Compound; Space group; Method; Result
Si; -; GGA-PBE; highest Γ-point phonon frequency of the simulation cell 503.5 1/cm
cubic SrF2; -; PET-MAD-S 1.6+D3(BJ) (machine-learned potential); highest Γ-point phonon frequency of the simulation cell 354.5 1/cm
Al2SbAs; P-4m2; GGA-PBE; "highest Γ-point phonon frequency of the simulation cell 360.4 1/cm; mixing energy relative to AlAs and AlSb in the F-43m structure 32.70 meV/atom"
In3Ga3SbAs5; Cm; r²SCAN; "highest Γ-point phonon frequency of the simulation cell 245.6 1/cm; mixing energy relative to InGaSb2 and InGaAs2 in the R3m structure -5.489 meV/atom"
MgO; -; AM05; highest Γ-point phonon frequency of the simulation cell 527.9 1/cm
ordered Al0.75In0.25Sb; P-43m; GGA-PBEsol; "highest Γ-point phonon frequency of the simulation cell 319.9 1/cm; mixing energy relative to AlSb and InSb in the F-43m structure 5.542 meV/atom"
WSeS; Cm; PET-OMat-S+D3(BJ) (machine-learned potential); "highest Γ-point phonon frequency of the simulation cell 410.6 1/cm; mixing energy relative to WS2 and WSe2 in the R3m structure -4.605 meV/atom"
YSc2AlGa2N6; Pmm2; PET-OMAD-S (machine-learned potential); highest Γ-point phonon frequency of the simulation cell 685.8 1/cm